DFT results

* Ca2AsH (P4/mmm), neutral H vacancy, 32-atom cell, from the pure elements: r2SCAN+D4 formation energy E_f 1.49 eV
* cubic Na4Cl3F (Pm-3m): DFT (PBE) mass density 2.148 g/cc, average nearest-neighbor distance 2.759 Å, cell length a 5.518 Å, average bond length from F to its 6 closest atoms 2.759 Å, average bond length from Cl to its 6 closest atoms 2.759 Å